Computed values

diamond cubic Si in Fd-3m, As on Si's site next to S on Si's site, charge +1, C3v symmetry, atom: the defect's S, with 3 Si as neighbours | HSE06 at r²SCAN's lattice | single-atom (Einstein) wavenumber (stiffest axis, with all other atoms held, 64-site cell, one k-point): 325 cm-1